Cl₆CrCsSr (space group P312) was studied in r2SCAN+U+rVV10, where its mean Bader basin volume (Cs) equals 39.1 Å³, its mean Bader basin volume (Sr) equals 19.1 Å³, its mean Bader basin volume (Cr) equals 9.2 Å³ and its mean Bader basin volume (Cl) equals 33.7 Å³.
Sr3PtSb2 (space group Pnma) was studied in r2SCAN+rVV10, where its mean Bader basin volume (Sr) equals 21.4 Å³, its mean Bader basin volume (Pt) equals 31.1 Å³ and its mean Bader basin volume (Sb) equals 46.4 Å³.
Within r²SCAN, Te₄Ti₃ (space group C2/m) is found to have a mean Bader basin volume (Ti) of 12.0 Å³ and a mean Bader basin volume (Te) of 34.9 Å³.
Within r²SCAN, Ag₅CuZn₂ (space group Amm2) is found to have a mean Bader basin volume (Cu) of 13.7 Å³, a mean Bader basin volume (Ag) of 17.1 Å³ and a mean Bader basin volume (Zn) of 13.3 Å³.
F₉O₂RbRe₂ (space group P2/c) was studied in r2SCAN+rVV10, where its mean Bader basin volume (Rb) equals 23.8 Å³, its mean Bader basin volume (Re) equals 9.6 Å³, its mean Bader basin volume (O) equals 15.7 Å³ and its mean Bader basin volume (F) equals 14.0 Å³.
TiTaFeRu (space group P4mm) was studied in r²SCAN, where its mean Bader basin volume (Ti) equals 9.7 Å³, its mean Bader basin volume (Ta) equals 14.0 Å³, its mean Bader basin volume (Fe) equals 15.1 Å³ and its mean Bader basin volume (Ru) equals 19.1 Å³.
Within r²SCAN, Ag₂BaF₂S₂Sr (space group P4mm) is found to have a mean Bader basin volume (Ag) of 18.8 Å³, a mean Bader basin volume (Ba) of 23.7 Å³, a mean Bader basin volume (Sr) of 17.5 Å³, a mean Bader basin volume (S) of 26.2 Å³ and a mean Bader basin volume (F) of 14.3 Å³.
YScCSe (space group P-6m2) was studied in r²SCAN, where its mean Bader basin volume (Y) equals 14.2 Å³, its mean Bader basin volume (Sc) equals 10.5 Å³, its mean Bader basin volume (C) equals 20.3 Å³ and its mean Bader basin volume (Se) equals 28.4 Å³.
MgNiYZn (space group F4̄3m) was studied in r²SCAN, where its mean Bader basin volume (Y) equals 15.6 Å³, its mean Bader basin volume (Mg) equals 6.5 Å³, its mean Bader basin volume (Ni) equals 25.4 Å³ and its mean Bader basin volume (Zn) equals 25.1 Å³.
Within r²SCAN, Pt₄Y₁₁Zn₉ (space group Cmmm) is found to have a mean Bader basin volume (Y) of 16.6 Å³, a mean Bader basin volume (Pt) of 28.4 Å³ and a mean Bader basin volume (Zn) of 25.7 Å³.
CoNi₈Rh₄ (space group C2/m) was studied in r²SCAN, where its mean Bader basin volume (Co) equals 10.3 Å³, its mean Bader basin volume (Ni) equals 10.6 Å³ and its mean Bader basin volume (Rh) equals 14.4 Å³.
Within r²SCAN, Al₅Cu₅Eu₂ (space group Pmmm) is found to have a mean Bader basin volume (Eu) of 18.9 Å³, a mean Bader basin volume (Cu) of 18.7 Å³ and a mean Bader basin volume (Al) of 14.0 Å³.
BiCr₂GeO₈ (space group Cmmm) was studied in r2SCAN+U, where its mean Bader basin volume (Bi) equals 12.2 Å³, its mean Bader basin volume (Cr) equals 7.4 Å³, its mean Bader basin volume (Ge) equals 6.1 Å³ and its mean Bader basin volume (O) equals 11.7 Å³.
Within r2SCAN+rVV10, Ge(BF4)2 (space group C2/m) is found to have a mean Bader basin volume (Ge) of 14.5 Å³, a mean Bader basin volume (B) of 1.0 Å³ and a mean Bader basin volume (F) of 12.9 Å³.
Bi₄Cu₃La₃ (space group I4̄3d) was studied in r2SCAN+rVV10, where its mean Bader basin volume (La) equals 22.8 Å³, its mean Bader basin volume (Cu) equals 17.1 Å³ and its mean Bader basin volume (Bi) equals 33.0 Å³.
C₃₀H₂₂Br₈Cd₂N₄O₁₂ (space group P1̄) was studied in r2SCAN+rVV10, where its mean Bader basin volume (N) equals 12.5 Å³, its mean Bader basin volume (H) equals 4.6 Å³, its mean Bader basin volume (Cd) equals 15.2 Å³, its mean Bader basin volume (C) equals 9.1 Å³, its mean Bader basin volume (O) equals 16.8 Å³ and its mean Bader basin volume (Br) equals 33.8 Å³.
Within r²SCAN, Mn₃RuTi₂ (space group P6₃/mmc) is found to have a mean Bader basin volume (Ti) of 11.0 Å³, a mean Bader basin volume (Mn) of 14.0 Å³ and a mean Bader basin volume (Ru) of 20.9 Å³.
CaGa2As2 (space group P2/m) was studied in r²SCAN, where its mean Bader basin volume (Ca) equals 14.4 Å³, its mean Bader basin volume (Ga) equals 18.2 Å³ and its mean Bader basin volume (As) equals 31.7 Å³.
Within r²SCAN, Al₂HfMo₂ (space group P4/mbm) is found to have a mean Bader basin volume (Hf) of 15.1 Å³, a mean Bader basin volume (Mo) of 22.8 Å³ and a mean Bader basin volume (Al) of 10.2 Å³.
Co₂MnSe₆ (space group C2/m) was studied in r2SCAN+rVV10, where its mean Bader basin volume (Co) equals 10.0 Å³, its mean Bader basin volume (Mn) equals 9.9 Å³ and its mean Bader basin volume (Se) equals 24.1 Å³.
AlNi₂Sc₈ (space group C2/m) was studied in r²SCAN, where its mean Bader basin volume (Sc) equals 17.3 Å³, its mean Bader basin volume (Ni) equals 28.6 Å³ and its mean Bader basin volume (Al) equals 36.0 Å³.
Within r2SCAN+rVV10, Br₃GaTl (space group P2₁/c) is found to have a mean Bader basin volume (Tl) of 31.5 Å³, a mean Bader basin volume (Ga) of 15.7 Å³ and a mean Bader basin volume (Br) of 38.5 Å³.
Within r2SCAN+rVV10, Cl₆Ga₂NaSc (space group P2₁/c) is found to have a mean Bader basin volume (Na) of 9.0 Å³, a mean Bader basin volume (Sc) of 9.6 Å³, a mean Bader basin volume (Ga) of 22.8 Å³ and a mean Bader basin volume (Cl) of 30.3 Å³.
open-framework Si (Si24) (space group Cmcm) was studied in r²SCAN, where its mean Bader basin volume (Si) equals 21.4 Å³.